Computed values

MgZnO2 (Pmc21) with Nb on 6.25% of the Mg sites (1.3×10²¹ cm⁻³) (ordered alloy, periodic array of neutral dopants, at the undoped r2SCAN lattice, site symmetry m) was studied in r2SCAN meta-GGA (remark: not checked against measurements), where its mean nearest-neighbor distance of Nb equals 2.062 Å, its shortest nearest-neighbor distance of Nb equals 2.026 Å, its longest nearest-neighbor distance of Nb equals 2.167 Å, its displacement of Nb from the lattice site equals 0.32 Å, its magnetic moment per dopant equals 2.02 μB and its mean nearest-neighbor distance of the replaced atom in the undoped host equals 1.964 Å.